DFT-HSE06 predicts that lanthanum at the zirconium position (La<sub>Zr</sub>) in ordered Hf<sub>0.5</sub>Zr<sub>0.5</sub>O<sub>2</sub> (space group P2<sub>1</sub>) (chemically ordered alloy, elemental reservoirs (Δμ<sub>i</sub> = 0 for all species)) (remark: a hybrid suits this metal reservoir poorly; not checked against measurements) has a formation energy with Fermi level in mid gap of 1.69 eV, a most stable charge with Fermi level in mid gap of -1 e, a formation energy with Fermi level at valence band top (charge +1) of 3.29 eV, a formation energy with Fermi level at valence band top (charge 0) of 3.83 eV and a formation energy with Fermi level at valence band top (charge -1) of 4.57 eV.
rev-vdW-DF2 with HSE06 band edges predicts that germanium at the indium position (Ge<sub>In</sub>) in GaInZnO<sub>4</sub> (space group R3m) (Δμ<sub>i</sub> = 0 for all elements, relative to the elemental phases) (remark: not checked against measurements) has a formation energy with Fermi level in mid gap of -0.71 eV and a most stable charge with Fermi level in mid gap of 1 e.
r2SCAN with HSE06 band edges predicts that titanium in an interstitial position (Ti<sub>i</sub>) in zinc-blende BP (space group F-43m) (Δμ<sub>i</sub> = 0 for all elements, relative to the elemental phases) (remark: a lower state may be missing; not checked against measurements) has a formation energy with Fermi level in mid gap of 4.35 eV and a most stable charge with Fermi level in mid gap of 1 e.
rev-vdW-DF2 with HSE06 band edges gives beryllium at the yttrium position (Be<sub>Y</sub>) in cubic Y<sub>2</sub>O<sub>3</sub> (site 8a, first shell 6 × O at 2.28 Å on average, μ<sub>i</sub> = μ<sub>i</sub>(elemental)) (remark: not checked against measurements) a formation energy with Fermi level in mid gap of 5.15 eV and a most stable charge with Fermi level in mid gap of -1 e.